When the gas-phase dissociation Y(NH2)(OEt)2⁻ → Y(NH2)(OEt) + OEt⁻ is calculated with ωB97M-V//ωB97X-D3(BJ) (remark: not checked against measurements), the dissociation energy at 0 K is 3.56 eV.
When the gas-phase dissociation VEt4⁺ (rearranged) → VEt3⁺ (rearranged) + C2H5 is calculated with ωB97M-V//ωB97X-D3(BJ) (remark: not checked against measurements), the dissociation energy at 0 K is 2.75 eV.
When the gas-phase dissociation Cr(CO)4(SMe2)⁻ → Cr(CO)4⁻ + Me2S is calculated with ωB97M-V//ωB97X-D3(BJ) (remark: not checked against measurements), the dissociation energy at 0 K is 1.05 eV.
When the gas-phase dissociation Te(NH2)(OtBu)⁻ → Te(OtBu)⁻ + NH2 is calculated with ωB97M-V//ωB97X-D3(BJ) (remark: not checked against measurements), the dissociation energy at 0 K is 1.21 eV.
When the gas-phase dissociation MgCp(tBu)⁻ → MgCp + tBu⁻ is calculated with ωB97M-V//ωB97X-D3(BJ) (remark: not checked against measurements; the ion is at best metastable), the dissociation energy at 0 K is 2.27 eV.
When the gas-phase dissociation ZrCl3(NMe2)⁺ → ZrCl3 + NMe2⁺ (rearranged) is calculated with ωB97M-V//ωB97X-D3(BJ) (remark: not checked against measurements; a structure keeps a stray imaginary mode), the dissociation energy at 0 K is 1.03 eV.
When the gas-phase dissociation Pd(NH2)(hfac)⁻ → Pd(hfac)⁻ + NH2 (hfac: hexafluoroacetylacetonato) is calculated with ωB97M-V//ωB97X-D3(BJ) (remark: not checked against measurements), the dissociation energy at 0 K is 2.64 eV.
When the gas-phase dissociation Fe(acac)3⁺ → Fe(acac)2⁺ + acac (acac: acetylacetonato) is calculated with ωB97M-V//ωB97X-D3(BJ) (remark: not checked against measurements; a ground state's spin is unsure), the dissociation energy at 0 K is 1.22 eV.
We ran ωB97M-V//ωB97X-D3(BJ) on the gas-phase dissociation Zr(NMe2)3(SMe)⁺ → Zr(NMe2)3⁺ + SMe (remark: not checked against measurements) and found that its dissociation energy at 0 K is 1.89 eV.
When the gas-phase dissociation TiCl3(SMe)⁺ → TiCl3 + SMe⁺ (rearranged) is calculated with ωB97M-V//ωB97X-D3(BJ) (remark: not checked against measurements; unsure, as CCSD(T) disagrees), the dissociation energy at 0 K is 1.05 eV.
We ran ωB97M-V//ωB97X-D3(BJ) on the gas-phase dissociation TeH(hmds)⁻ → Te(hmds)⁻ + H (hmds: bis(trimethylsilyl)amido) (remark: not checked against measurements) and found that its dissociation energy at 0 K is 1.50 eV.
When the gas-phase dissociation ZnEt(NMe2)⁺ → ZnEt + NMe2⁺ (rearranged) is calculated with ωB97M-V//ωB97X-D3(BJ) (remark: not checked against measurements; a structure keeps a stray imaginary mode), the dissociation energy at 0 K is 1.38 eV.